Calculated properties

[transition-state theory on rev-vdW-DF2//r²SCAN+rVV10] methylated a-SiO2 slab modeling SiOCH, bearing 2.8 Si-CH3 groups and 1.4 OH groups per nm², reaction O-H* + Ru(cymene)(chd) → O-Ru(cymene)(chd·H)* (Ru(cymene)(chd) = (1,3-cyclohexadiene)(p-cymene)ruthenium) at a full inhibitor layer of (dimethylamino)trimethylsilane (bound by SiMe3(NMe2) + H* → SiC3H9* + C2H7N; 0.7 per nm²), in-plane cell area 1.45 nm², pressure of the gas 10 Pa (remark: not checked against measurements; from a constrained structure, not a true saddle; one patch of a glass that a learned potential made; the slab may have a lower form; with estimated vibrations): Arrhenius activation energy for reaction from the adsorbed state (250 °C) = 1.68 eV, log10 of the rate constant from the adsorbed state in s⁻¹ at 250 °C = -4.4, log10(k_−1/s⁻¹) for the reverse step at 250 °C = 1.7, log10(r_fwd / s⁻¹) per site at 250 °C, reverse reaction neglected = -13.2